Simulation summary

α-quartz germanium dioxide, oxygen monovacancy | r²SCAN | transition level above valence band (+2/0) 1.62 eV
(10-10) YbAl2Ge2 surface (space group P-3m1, No. 164), a half layer of Yb termination above AlGe | r²SCAN | outer atoms move out from slab middle (Yb) -0.27 Å
(010) Al10Ge2O19 surface (space group Cmc21, No. 36), AlO2 termination above Al | r²SCAN | outer atoms move out from slab middle (Al) -0.43 Å
ZnO (zinc oxide), defect pair of a chlorine-on-oxygen substitution and an indium-on-zinc substitution | r²SCAN | lowest energy found relative to the nearest pair (charge +2, 3.23 Å apart) -0.39 eV | lowest energy found relative to the nearest pair (charge +2, 3.79 Å apart) -0.39 eV | lowest energy found relative to the nearest pair (charge +2, 4.57 Å apart) -0.38 eV
(11-1) Cu2CdGeTe2Se2 surface (space group C2, No. 5), CuSe termination above CuTe, from the bulk band edges | HSE | ionization energy 5.84 eV
zircon-type hafnium silicate (space group I41/amd, No. 141), interstitial sulfur diffusion, 2+ charge state | r²SCAN | migration barrier (along [0 0 1]) 1.59 eV | upper bound on the migration barrier (in all three dimensions) 2.04 eV
Rh8Zn5B4 (space group Cmmm), (010) surface, ending in 2 Rh over Rh | r²SCAN | work function 4.42 eV
LaCuPI (space group R-3m, No. 166) | r2SCAN+rVV10 | layer ionisation energy 5.02 eV | layer electron affinity 3.96 eV | layer thickness between outermost nuclei 10.63 Å | layer strain when freed 0.0 % | layer spacing in the crystal 14.09 Å | shortest contact between layers 4.21 Å
CdInPS (space group R3m, No. 160), neutral sulfur monovacancy, S-rich regime | r2SCAN+rVV10 | formation energy 3.10 eV
(010) Hf2Al3 surface (space group Fdd2, No. 43), Al termination above Hf | r²SCAN | work function 4.09 eV
(102) SmCu2Sn2 surface (space group P4/nmm, No. 129), Cu termination above Sm | r²SCAN | work function 4.07 eV
GaS0.114Te0.886 (space group P63/mmc, No. 194), configurationally random alloy | HSE | theoretical band gap 1.08 eV